DFT results

1. orthorhombic VPtSi [Pnma, no. 62]: r2SCAN meta-GGA formation energy per atom -0.79 eV/atom
2. tetragonal Zr2Pt3CuSi4 [P-4m2, no. 115]: r2SCAN meta-GGA formation energy per atom -0.89 eV/atom
3. tetragonal Ba3BeON2 [P4/mmm, no. 123]: r2SCAN meta-GGA formation energy per atom -1.39 eV/atom
4. Ta2Al3 [C2/m]: r2SCAN meta-GGA formation energy per atom -0.27 eV/atom [expt.: Ta2Al3 (phase not stated): formation enthalpy = -94.6 kJ/mol (298 K, Knudsen effusion mass spectrometry)]
5. orthorhombic Sc4NiSi8 [Pmm2, no. 25]: r2SCAN meta-GGA formation energy per atom -0.58 eV/atom
6. orthorhombic HfMn6Co6 [Immm, no. 71]: r2SCAN meta-GGA formation energy per atom -0.08 eV/atom
7. monoclinic Sr3Al2Sb4 [C2/m, no. 12]: r²SCAN+rVV10 formation energy per atom -0.83 eV/atom
8. CeS3 [P21/m]: r²SCAN+rVV10 formation energy per atom -1.56 eV/atom